First-principles data

Al2SiO (I-42d) | revTPSS | density of states within about 0.2 eV of the Fermi energy: 0.071 states/eV per atom
Au4PtBa (Cmmm) | HISS | density of states within about 0.2 eV of the Fermi energy: 0.248 states/eV per atom
Mo2ZrHfGe2 (I4mm) | r2SCAN+SOC | density of states within about 0.2 eV of the Fermi energy: 0.493 states/eV per atom
Co2Mo (Immm), (001) biaxial strain, ε = +2% | DFT (r2SCAN) | density of states within about 0.2 eV of the Fermi energy: 0.788 states/eV per atom | avg. Fermi velocity vF: 3.567 10⁵ m/s | DOS spin polarization near EF: -34.44 % | max. atomic spin moment ms: 1.479 μB | strain-induced change in total energy: 11.91 meV atom⁻¹ | ⟨σ∥⟩ (tension positive): 7.592 GPa
Ca2AuGa3 (Cm), -2.4% uniaxial strain along [001], other dimensions held | DFT (PBEsol) | density of states within about 0.2 eV of the Fermi energy: 0.369 states/eV per atom | strain-induced change in total energy: 3.639 meV atom⁻¹ | uniaxial stress σ (positive in tension): -2.554 GPa
Mn2YSi2 (I4/mmm) | WC | density of states within about 0.2 eV of the Fermi energy: 0.529 states/eV per atom | DOS spin polarization near EF: -6.27 % | max. atomic spin moment ms: 1.734 μB; vs measured: ordered moment = 2.4 μB (for Mn)
NiNbTe (P3m1) | r2SCAN+SOC | density of states within about 0.2 eV of the Fermi energy: 0.809 states/eV per atom
MoZrTiSi6 (P2) | DFT (LDA) | density of states within about 0.2 eV of the Fermi energy: 0.272 states/eV per atom
RuW2Ta (Pm) | HSE12s | density of states within about 0.2 eV of the Fermi energy: 0.643 states/eV per atom | avg. Fermi velocity vF: 4.710 10⁵ m/s
PtZrHfSe6 (P3m1) | DFT (LDA) | density of states within about 0.2 eV of the Fermi energy: 0.166 states/eV per atom
TiNiB (Cmcm) | r2SCAN+rVV10 | density of states within about 0.2 eV of the Fermi energy: 0.558 states/eV per atom
MoW2 (Cmme) | hybrid DFT (HSE06) | density of states within about 0.2 eV of the Fermi energy: 0.345 states/eV per atom
Pd2ZrY (Amm2) | DFT (PBEsol) | density of states within about 0.2 eV of the Fermi energy: 0.693 states/eV per atom | avg. Fermi velocity vF: 3.485 10⁵ m/s | Hill-averaged shear modulus GH: 30.31 GPa | VRH-averaged elastic modulus E: 83.67 GPa | direction-averaged Drude plasma frequency: 3.724 eV | ⟨ρλ⟩ (orientational average): 14.88 10⁻¹⁶ Ω m²
Ni2W (Cmcm) | DFT (r2SCAN) | density of states within about 0.2 eV of the Fermi energy: 0.431 states/eV per atom
ZnCuIrLa (R3m), fixed SrIrCuZn cell | DFT (r2SCAN) | density of states within about 0.2 eV of the Fermi energy: 0.457 states/eV per atom | avg. Fermi velocity vF: 4.492 10⁵ m/s
Sc3Al (I4/mmm) | AM05 | density of states within about 0.2 eV of the Fermi energy: 1.346 states/eV per atom | avg. Fermi velocity vF: 1.926 10⁵ m/s
AgCaGe (P63/mmc) | r2SCAN+SOC (remark: doubtful) | density of states within about 0.2 eV of the Fermi energy: 0.502 states/eV per atom
SnNi3N (Pm-3m), (111) biaxial strain, ε = -1.5% | DFT (LDA) | density of states within about 0.2 eV of the Fermi energy: 0.746 states/eV per atom
PtLaSi2 (R-3m) | DFT (LDA) | density of states within about 0.2 eV of the Fermi energy: 0.385 states/eV per atom | avg. Fermi velocity vF: 5.487 10⁵ m/s
TaSi3C4 (P3m1) | DFT (PBEsol) | density of states within about 0.2 eV of the Fermi energy: 0.309 states/eV per atom | Hill-averaged shear modulus GH: 117.9 GPa | VRH-averaged elastic modulus E: 299.1 GPa | C11: 433.4 GPa | C12: 115.3 GPa | C13: 87.41 GPa
InGa3NAs3 (Amm2) | r2SCAN+SOC | density of states within about 0.2 eV of the Fermi energy: 0.167 states/eV per atom
AgCu (R-3m) | DFT (r2SCAN) | density of states within about 0.2 eV of the Fermi energy: 0.273 states/eV per atom | avg. Fermi velocity vF: 12.81 10⁵ m/s | direction-averaged Drude plasma frequency: 9.052 eV | in-plane Drude plasma frequency: 9.137 eV | c-axis Drude plasma frequency: 8.881 eV | ⟨ρλ⟩ (orientational average): 7.786 10⁻¹⁶ Ω m²
Ti2Se (P4/nmm), fixed Zr2Se cell | hybrid DFT (HSE06) | density of states within about 0.2 eV of the Fermi energy: 0.253 states/eV per atom
RhCoTa (C2/m), -1.5% biaxial strain parallel to (001), zero out-of-plane strain | DFT (PBEsol) | density of states within about 0.2 eV of the Fermi energy: 0.736 states/eV per atom | strain-induced change in total energy: 12.35 meV atom⁻¹ | ⟨σ∥⟩ (tension positive): -10.14 GPa
TiYN2 (R-3m) | DFT (r2SCAN) | density of states within about 0.2 eV of the Fermi energy: 0.324 states/eV per atom | avg. Fermi velocity vF: 5.816 10⁵ m/s
Zn2Au2LuMg (P-3m1) | HSE12 | density of states within about 0.2 eV of the Fermi energy: 0.322 states/eV per atom
Ga2AgNi2 (P-3m1), fixed Pt2AgGa2 cell | PBEsol+SOC | density of states within about 0.2 eV of the Fermi energy: 0.566 states/eV per atom
Cd2LaCa (Fm-3m), fixed CaLaRh2 cell | WC | density of states within about 0.2 eV of the Fermi energy: 0.565 states/eV per atom | avg. Fermi velocity vF: 5.571 10⁵ m/s
1T-GeTe2 | r2SCAN+rVV10 | density of states within about 0.2 eV of the Fermi energy: 0.514 states/eV per atom | avg. Fermi velocity vF: 10.94 10⁵ m/s
MoNiAl (P-6m2) | SCAN+rVV10 | density of states within about 0.2 eV of the Fermi energy: 0.919 states/eV per atom | avg. Fermi velocity vF: 2.580 10⁵ m/s | DOS spin polarization near EF: 26.46 % | max. atomic spin moment ms: 0.371 μB
PtPdTe4 (P-3m1) | DFT (PBEsol) (remark: doubtful: the average over energy may be far from the value at the Fermi level itself, and can even change the other way) | density of states within about 0.2 eV of the Fermi energy: 0.456 states/eV per atom
W2TaTi (Pmmm) | r2SCAN+SOC | density of states within about 0.2 eV of the Fermi energy: 1.171 states/eV per atom | avg. Fermi velocity vF: 4.374 10⁵ m/s